Computed values

compound, system, method, remark, result
"(Zn, F) co-doped rutile TiO₂ with 1 Zn replacing Ti and 2 F replacing O in 8 formula units", "lowest arrangement found, stress-free, space group C2/m, the ideal rutile cell's axes a ≤ b, single domain at 0 K and fixed strain", GGA-PBEsol, the same calculation in r2SCAN+rVV10 missed its lab check; undoped rutile TiO2 comes out much too soft, "smallest principal static dielectric constant εs,min 48.6; median eigenvalue of the static permittivity tensor εs 130; largest eigenvalue of the static dielectric tensor 307"
"Br-substituted AlN(0001) (6.0 NH₂ replaced per nm², top Al initially 75% NH₂-capped and 25% NH₃-capped)", "reaction NH2(surface) + HBr(g) → Br(surface) + NH3(g), in-plane supercell area: 1.00 nm2", RPA@PBEsol//r2SCAN+rVV10, "not checked against measurements; a rebuilt layer, which a real surface needn't reach; the polar slab has an unscreened field", average reaction energy from zero to this coverage -0.71 eV
gas-phase reaction Ti(vinyl)(OMe)3 → TiH(OMe)3 + C2H2, -, PBE0-D3(BJ), not checked against measurements, ΔH_rxn at 298 K 196.6 kJ/mol; entropy of reaction at 298 K and 1 bar 135 J/(mol K)
reaction Al(N(CH3)2)2(CH3)* → Al(N(CH3)2)2* + CH3* on Al-terminated γ-TiAl(110), -, rev-vdW-DF2, this method puts whole depositions too far uphill, "energy change of the surface reaction, each species adsorbed on its own 0.34 eV"
"hydroxylated m-ZrO₂(1̄11), bridging OH coverage 4.5 nm⁻²", "reaction Ru(tmm)(CO)3 → Ru(tmm)(CO)2* + CO (Ru(tmm)(CO)3 = tricarbonyl(trimethylenemethane)ruthenium) at a full inhibitor layer of aniline (bound by aniline + OH* → C6H6N* + H2O; 2.3 per nm²), less one molecule per cell,, 1.33 nm² slab cell, gas phase at 10 Pa", transition-state theory on rev-vdW-DF2//r2SCAN+rVV10, not checked against measurements; an unconfirmed saddle; with estimated vibrations, Arrhenius activation energy of the reaction from the adsorbed state at 250 °C 1.90 eV; log10 of the rate constant from the adsorbed state in s⁻¹ at 250 °C -5.3; log10 of the reverse rate constant in s⁻¹ at 250 °C 8.5; log10 of the probability of reaction per gas-surface collision at 250 °C -14.9
"the aqueous cleavage of the Si-Si bond of SiF-Si at a corner of a ten-atom cage cut from silicon and capped with H, as on a (111) face (a cluster model of silicon) by OH⁻", "3 further explicit waters, etchant at 1 mol/L, associative path", ωB97M-V/C-PCM//B3LYP-D4, this method missed its lab check; the change with temperature is unreliable, log10 of the per-bond transition state theory rate in s⁻¹ at 80 °C in 1 M etchant 3.8
Ta(NH)Cl₃(ads) → TaCl₃(ads) + NH(ads) on ε-TaN(101̄1) (N termination), -, harmonic transition-state theory on rev-vdW-DF2, "this method missed its lab check on barriers; the saddle has no imaginary mode on a rigid slab; the barrier may be too low, as DFT didn't follow the whole path", "200 °C forward rate constant, log10(k/s⁻¹) 6.3; 300 °C forward rate constant, log10(k/s⁻¹) 7.4; 400 °C forward rate constant, log10(k/s⁻¹) 8.2; log₁₀(k_−1/s⁻¹), reverse step, per site with θ = 1 for each reacting adsorbate, T = 300 °C 6.3"
"benzotriazole adsorbed on amorphous Si2N2O with 1.7 NH2, 3.4 OH and 3.4 NH per nm²", "adsorbed as the whole molecule, 0.85 per square nanometre", r2SCAN+rVV10, "one small patch, and a learned potential made the glass; the surface is metastable, as it has a lower form", surface deformation energy 0.13 eV; energy cost of distorting the adsorbate from its free geometry to its adsorbed geometry 0.05 eV; adsorbate-surface interaction energy E_int at the adsorbed geometry -1.25 eV; non-local van der Waals contribution to the adsorption energy -0.41 eV
one Au adatom on unsupported pentagonal single-layer PdS₂, -, HSE, a hybrid suits the metal reservoir poorly; not checked against measurements, uncharged-defect formation energy (μ_Au from bulk fcc Au) 2.37 eV
CsCl-type osmium monosilicide, -, GGA-PBEsol, not checked against measurements, G/A (ballistic) across (001) 0.454 ×10¹⁵ S/m²; G/A (ballistic) across (110) 0.484 ×10¹⁵ S/m²; G/A (ballistic) across (111) 0.499 ×10¹⁵ S/m²; orientation-averaged ballistic conductance per unit area 0.481 ×10¹⁵ S/m²
single adsorbed Cu atom on Cu(100) with I coadsorbed at 0.25 ML, -, transition-state theory on PBEsol with r2SCAN+rVV10's prefactor, not checked against measurements; the added element's arrangement is assumed, hopping rate per path in the easiest direction at 25 °C 11000 s⁻¹; hopping rate per path in the easiest direction at 100 °C 570000 s⁻¹; hopping rate per path in the easiest direction at 250 °C 4.9e+07 s⁻¹; hopping rate per path in the easiest direction at 400 °C 5.8e+08 s⁻¹
amorphous SiO₂ surface carrying 4.1 × 10¹⁴ OH/cm², "band of the O-H stretch of OH bonded to Si (2 modes per cell) at the reacting site before the step O-H* + SiMe3(NMe2) → O-SiMe2(NMe2)* + CH4, slab model with a cell area of 1.5 nm²", rev-vdW-DF2, "one small patch, and a learned potential made the glass", avg. bond length (stretching bonds) 0.970 Å